{"compound": "FeNi2Al3", "space_group": "P4/mmm, #123", "method": "LDA", "density of states within about 0.4 eV of the Fermi level [states/eV per atom]": 0.576}
{"compound": "C10H24Cu2N4O8", "space_group": "P-1", "system": "at 0.5 GPa", "method": "rev-vdW-DF2+U", "remark": "not the ground state", "magnetic moment [μB per atom]": 0.04}